| Compound | Space group | Method | Lowest optical phonon at the zone centre (negative if imaginary) [cm⁻¹] |
|---|---|---|---|
| SnSi5C6 | P31m, No. 157 | DFT (r2SCAN) | 197.5 |